Compound  System  Functional  Remark  C_Q (e²qQ/h) of ¹⁷O [MHz]  EFG tensor asymmetry
amorphous InGaZnO4 (cooled at 3 K/ps)  O atom (bonded to 1 In and 2 Zn; to 1 In and 3 Zn without the defect; 3.57 Å from the defect) at interstitial H (charge -1; as a hydroxyl; nearest metals Ga at 2.3 Å, Zn at 2.5 Å, Zn at 2.6 Å, In at 3.0 Å and Zn at 3.1 Å)  r2SCAN  such values missed their lab check; a learned potential made the glass; it may ionize in a larger cell; metals trap two of the electrons, and in HSE06 such forms are almost never as stable as charge +1  3.22  0.53